DFT results

HISS predicts that a Si dangling bond back-bonded to three Si atoms near the SiO2/Si(001) interface (model 3) (0.8 Å into the Si from interface 2, total charge +1, reaction: Si-H + H in a bond of the channel → bare Si + H2) (remark: one path at one site in one model; the H2 is bound to the site; the same calculation in HSE06 missed its lab check) has an energy of the activated complex (ref. neutral DB alone, H2(g) and one hole at the Si VB edge) of 0.40 eV and an E_final − [E(isolated DB⁰) + E(H2, gas) + E(h⁺ at Si VBM)] of -0.04 eV.